First-principles data

the gas-phase insertion BCl3 + SiHCl → BCl2SiHCl2 by ωB97X-D3(BJ) => length of the first reactant's boron–chlorine bond undergoing reaction 1.74 Å, BO_Mayer(B–Cl) of the reacting bond in reactant 1 1.33, Hirshfeld charge of B in the first reactant 0.16 e
precursor complex in the gas-phase ligand metathesis of RuHCl(CO)3 with BH3 giving RuH2(CO)3 and BH2Cl, total electron spin 0 by ωB97X-D3(BJ) => boron–chlorine distance for the bond that the reaction forms 4.05 Å, Mayer bond order of the B–Cl bond formed in the reaction 0.00
precursor complex in the gas-phase ligand metathesis of WH3Cl3 with BH3 giving WH4Cl2 and BH2Cl, total electron spin 0 by ωB97X-D3(BJ) => boron–chlorine distance for the bond that the reaction forms 3.39 Å, Mayer bond order of the B–Cl bond formed in the reaction 0.00
gaseous BCl2(hfac)⁺, doublet, cation of: dichloro(hexafluoroacetylacetonato)borane by ωB97X-D3(BJ) => center–ligand internuclear distance R(B–Cl) 1.856 Å, center–ligand internuclear distance R(B–O) 1.442 Å, Cl–B–Cl interatomic angle 87 deg, θ(Cl–B–O) 114 deg, O–B–O interatomic angle 113 deg